DFT results

InGaZnO<sub>4</sub> in the amorphous state, O atom (neighbours Ga at 1.89 Å (which has 4 O), Zn at 1.93 Å (4 O), In at 2.02 Å (4 O); 3.0 Å from the defect) at an O vacancy holding one H (charge 0; as H on metal; the missing O was bonded to 2 In, 1 Ga and 1 Zn; nearest metals In at 1.9 Å, In at 2.1 Å, Zn at 2.2 Å, Ga at 3.3 Å and Ga at 3.4 Å) by DFT-r2SCAN (remark: a learned potential made the glass; it may ionize in a larger cell; this form is never the stable one in HSE06) -> atomic s spin population ρ<sub>s</sub> in the PAW sphere 0.004 electrons, p-orbital spin population in the atom's PAW sphere 0.053 electrons